1. WO(OH)⁺ + OH⁻ channel in the electron-impact ion-pair dissociation of gas-phase WO(OH)2: CCSD(T)//ωB97X-D3(BJ) (remark: not checked against measurements) 0 K thermochemical threshold energy 11.63 eV